r2SCAN gives O interstitial in amorphous In-Ga-Zn-O (In:Ga:Zn = 3:2:1) (charge -1, with O bonded to Ga at 1.89 Å, Zn at 1.96 Å, In at 2.17 Å) (remark: a learned potential made the glass) an AIM charge q(O) of that atom of -1.14 e.